Sc2AlN3 (scandium aluminum nitride) (space group C2/m, monoclinic) by HSE -> calculated energy band gap 1.37 eV
alpha-cristobalite SiO2, +0.5% biaxial strain parallel to (001) by mTASK -> calculated energy band gap 9.33 eV [lab value: unstrained SiO2 (phase not stated): band gap = 9.0 eV (indirect)]